First-principles data

K3Sr2US6 [#12] by r2SCAN+rVV10 → elastic constant (C44) 23.1 GPa, elastic constant (C55) 24.2 GPa, elastic constant (C66) 26.7 GPa, elastic constant (C15) -6.3 GPa, elastic constant (C25) 7.6 GPa, elastic constant (C35) 0.4 GPa
Na6Zn(SO4)4·2H2O [P-1] by r2SCAN shifted to the HSE06 gap → refractive index at 589 nm (at 13° from b) 1.54, refractive index at 589 nm (at 34° from a) 1.55, refractive index at 589 nm (at 42° from c) 1.56
Y6GeAs2Te3 [#12] by r2SCAN+rVV10 → mean Bader basin volume (Y) 16.4 Å³, mean Bader basin volume (Ge) 35.2 Å³, mean Bader basin volume (As) 34.3 Å³, mean Bader basin volume (Te) 40.1 Å³
beta-sodium metavanadate by r²SCAN → formation energy -2.49 eV per atom [experiment: NaVO3 (monoclinic, C2/c): formation enthalpy = -2.47 eV/atom (298 K)]